{"formula": "a-In0.67Ga0.14Zn0.11Al0.08O1.445", "xc": "r2SCAN+rVV10", "remark": "a learned potential made the glass; this method failed its lab check; its conductivities tend to be low", "Allen–Feldman thermal conductivity κ_AF at T = 100 K [W/(m K)]": 0.440, "Allen–Feldman thermal conductivity κ_AF at T = 150 K [W/(m K)]": 0.577, "Allen–Feldman thermal conductivity κ_AF at T = 200 K [W/(m K)]": 0.671, "Allen–Feldman thermal conductivity κ_AF at T = 250 K [W/(m K)]": 0.735, "Allen–Feldman thermal conductivity κ_AF at T = 400 K [W/(m K)]": 0.833, "Allen–Feldman thermal conductivity κ_AF at T = 500 K [W/(m K)]": 0.862}
{"formula": "B35Co65 metallic glass", "xc": "r²SCAN", "remark": "a learned potential made the glass", "density [g/cm^3]": 7.93}
{"formula": "amorphous Sb29Ge22Te49", "xc": "r2SCAN with HSE06's shift", "remark": "a learned potential made the glass", "index of refraction at 1550 nm": 5.308}
{"formula": "a-Zr0.78Ta0.22O2.11", "xc": "r2SCAN+rVV10", "remark": "a learned potential made the glass; this method failed its lab check; its conductivities tend to be low", "k_AF (T = 300 K) [W/(m K)]": 0.965, "thermal diffusivity at 300 K [mm²/s]": 0.388}
{"formula": "amorphous SiO2", "case": "Zn on Si's site, mean over sites", "xc": "r²SCAN", "remark": "the same calculation in HSE06 failed its lab check; a learned potential made the glass", "trap level E_t − E_v (-/0) [eV]": 2.06, "trap level E_t − E_v (2-/-) [eV]": 3.19}
{"formula": "amorphous Al2O3-HfO2 (molar ratio 36.1:63.9)", "xc": "r2SCAN+rVV10", "remark": "a learned potential made the glass", "density [g/cm^3]": 6.662, "Young's modulus E [GPa]": 148.996, "mean cationic coordination number ⟨CN⟩": 5.491, "average bond length [Å]": 1.974, "ΔE_form [eV per atom]": -3.478}
{"formula": "a-Ca0.4Si0.38Al0.22O1.49", "xc": "r2SCAN+rVV10", "remark": "a learned potential made the glass", "ion-clamped dielectric constant": 2.66, "total static dielectric constant": 8.47}
{"formula": "amorphous Si63Y25Al12 oxynitride with 23% N", "xc": "r2SCAN+rVV10", "remark": "a learned potential made the glass; this method failed its lab check; its conductivities tend to be low", "Allen–Feldman thermal conductivity κ_AF at T = 600 K [W/(m K)]": 1.07}
{"formula": "a-Si0.73Ta0.27O2.135", "xc": "a learned potential", "density [g/cm^3]": 3.506, "number of atoms per unit volume [atoms/nm³]": 63.997, "mean cationic coordination number": 4.310}
{"formula": "a-Ga21Si49Te30", "xc": "r²SCAN", "remark": "a learned potential made the glass", "static relative permittivity ε_r": 18.102}
{"formula": "a-Ge0.68Ti0.32O2", "xc": "r2SCAN with HSE06's shift", "remark": "a learned potential made the glass", "calculated band gap energy by the Tauc method [eV]": 4.705, "index of refraction at 633 nm": 1.830}
{"formula": "a-Si0.61P0.25Al0.14O2.055", "xc": "r2SCAN+rVV10", "remark": "a learned potential made the glass; the cells have voids", "density [g/cm^3]": 2.29}
{"formula": "amorphous Zn58Si30W12 oxide", "xc": "r2SCAN+rVV10", "remark": "a learned potential made the glass; this method failed its lab check; its conductivities tend to be low", "k_AF (T = 300 K) [W/(m K)]": 0.594, "thermal diffusivity at 300 K [mm²/s]": 0.265}
{"formula": "amorphous Sn70Si21Ga9 oxide", "xc": "r2SCAN+rVV10", "remark": "a learned potential made the glass; this method failed its lab check; its conductivities tend to be low", "k_AF (T = 300 K) [W/(m K)]": 0.661, "thermal diffusivity at 300 K [mm²/s]": 0.293}
{"formula": "a-Si0.61Sr0.16Al0.13Ca0.1O1.675", "xc": "r²SCAN", "remark": "a learned potential made the glass", "static relative permittivity ε_r": 7.367}
{"formula": "a-Ga0.61Si0.24In0.08Zn0.07O1.585", "xc": "r2SCAN+rVV10", "remark": "a learned potential made the glass", "c_v (harmonic, 500 K) [J/g·K]": 0.625, "c_v (harmonic, 600 K) [J/g·K]": 0.653}
{"formula": "a-O0.6667Hf0.1667Ti0.1667", "xc": "r2SCAN+rVV10", "remark": "a learned potential made the glass; this method failed its lab check; its conductivities tend to be low", "k_AF (T = 300 K) [W/(m K)]": 0.904, "thermal diffusivity at 300 K [mm²/s]": 0.345}
{"formula": "a-Si–N–H (42 at.% Si, 32 at.% N and 26 at.% H, density 2.024 g/cm³)", "xc": "r2SCAN+rVV10", "remark": "a learned potential made the glass", "ion-clamped dielectric constant": 4.72, "total static dielectric constant": 7.48}
{"formula": "a-W0.6Si0.4", "xc": "r²SCAN", "remark": "a learned potential made the glass", "density [g/cm^3]": 13.6}
{"formula": "a-Ti0.51Bi0.4Nb0.09O1.845", "xc": "r2SCAN+rVV10", "remark": "a learned potential made the glass; this method failed its lab check; its conductivities tend to be low", "Allen–Feldman thermal conductivity κ_AF at T = 100 K [W/(m K)]": 0.362, "Allen–Feldman thermal conductivity κ_AF at T = 150 K [W/(m K)]": 0.522, "Allen–Feldman thermal conductivity κ_AF at T = 200 K [W/(m K)]": 0.641, "Allen–Feldman thermal conductivity κ_AF at T = 250 K [W/(m K)]": 0.726, "Allen–Feldman thermal conductivity κ_AF at T = 400 K [W/(m K)]": 0.862, "Allen–Feldman thermal conductivity κ_AF at T = 500 K [W/(m K)]": 0.904}
{"formula": "a-In0.9Sn0.05W0.05O1.6", "xc": "r²SCAN", "remark": "a learned potential made the glass", "static relative permittivity ε_r": 17.128}
{"formula": "a-Ge20Sb22Se31Te27", "xc": "r2SCAN+rVV10", "remark": "a learned potential made the glass; this method failed its lab check; its conductivities tend to be low", "Allen–Feldman thermal conductivity κ_AF at T = 600 K [W/(m K)]": 0.154}
{"formula": "amorphous Si83Al17 oxide", "xc": "r2SCAN+rVV10", "remark": "a learned potential made the glass", "average Born dynamical charge of aluminum [e]": 2.62, "average Born dynamical charge of oxygen [e]": -1.61, "average Born dynamical charge of silicon [e]": 3.18}
{"formula": "a-Zr0.7Y0.21Hf0.09O1.895", "xc": "r2SCAN+rVV10", "remark": "a learned potential made the glass", "average Born dynamical charge of hafnium [e]": 4.94, "average Born dynamical charge of oxygen [e]": -2.54, "average Born dynamical charge of yttrium [e]": 3.97, "average Born dynamical charge of zirconium [e]": 5.07}